Compound  Space group  System  Functional  Result
crystalline Ti(C₁₂H₂₃P)₂Cl₄ (C₁₂H₂₃P SMILES: C₁CCC(PC₂CCCCC₂)CC₁)  -  molecular crystal, SG P21/c, 2 f.u./primitive cell  rev-vdW-DF2  density 1.377 g/cm³; lattice constant along the unique axis 10.100 Å
Mo (molybdenum)  Im3̄m  randomly distributed Al_Mo substitutional defects, concentration of 6.0 per 100 host sites  DFT-PBEsol  density 10.1 g/cm³; volume change from the perfect crystal with as many sites (uncertain by 0.5 points or more) -0.4 %
Al(CH3COCHCOCH3)3 in solid form  -  molecular crystal, SG P21/c, 4 f.u./primitive cell  rev-vdW-DF2  density 1.357 g/cm³; lattice constant along the unique axis 7.391 Å; lowest optical phonon wavenumber at Γ 6 cm-1
P21/c HfO₂ co-doped with 6.25% Y on the cation sublattice and 3.12% F on the anion sublattice  -  unstressed, disorder represented by a single Hf₃₀Y₂O₆₂F₂ quasirandom cell  r2SCAN+rVV10  density 9.815 g/cm³; effective polar phonon frequency 342 cm-1
solid Zn2(C6H19N4Si)2(Et)2 (C6H19N4Si has SMILES CN(C)[Si]([NH-])(N(C)C)N(C)C)  -  molecular crystal, SG P21/c, 2 f.u./primitive cell  rev-vdW-DF2  density 1.379 g/cm³; lattice constant along the unique axis 18.064 Å
CoSi (cobalt monosilicide)  P2₁3  randomly distributed C_Si substitutional defects, concentration 6% on the silicon sublattice, 3.1 per 100 sites overall  DFT-PBEsol  density 6.83 g/cm³; volume change from the perfect crystal with as many sites (uncertain by 0.5 points or more) -0.9 %
Pca2₁ Hf₀.₅Zr₀.₅O₂ with 6.25% Y on cation sites, compensated by vacancies on 1.56% of O sites  -  (001) film, -1% epitaxial strain, one Hf₁₅Zr₁₅Y₂O₆₃ SQS supercell  r2SCAN+rVV10  density 8.126 g/cm³; effective polar phonon frequency 312 cm-1
polar orthorhombic (Pca21) HfO2 with Gd on 12.5% of the cation sites, Ge on 6.25% of the cation sites and compensating vacancies on 3.12% of the O sites  -  stress-free, one quasi-random Hf26Gd4Ge2O62 cell  r2SCAN+rVV10  density 9.796 g/cm³; effective polar phonon frequency 288 cm-1
monoclinic (P21/c) HfO2 with Y on 6.25% of the cation sites and compensating vacancies on 1.56% of the O sites  -  clamped to the polar phase's (111) plane at +2% biaxial strain, in its own lowest orientation, one quasi-random Hf30Y2O63 cell  r2SCAN+rVV10  density 10.124 g/cm³; effective polar phonon frequency 335 cm-1
Pca2₁ ZrO₂ with 3.12% Ca on cation sites, compensated by vacancies on 1.56% of O sites  -  (111) film, +1% epitaxial strain, one Zr₃₁CaO₆₃ SQS supercell  r2SCAN+rVV10  density 5.838 g/cm³; effective polar phonon frequency 292 cm-1
Os-Al compound Os₂Al₃  I4/mmm  randomly distributed Al_Os substitutional defects, concentration 15% on the osmium sublattice, 6.0 per 100 sites overall  DFT-PBEsol  density 9.86 g/cm³; volume change from the perfect crystal with as many sites (uncertain by 0.5 points or more) 1.8 %
polar orthorhombic (Pca21) HfO2 with Sr on 3.12% of the cation sites and compensating vacancies on 1.56% of the O sites  -  (111) film at -1% biaxial strain, one quasi-random Hf31SrO63 cell  r2SCAN+rVV10  density 10.433 g/cm³; effective polar phonon frequency 313 cm-1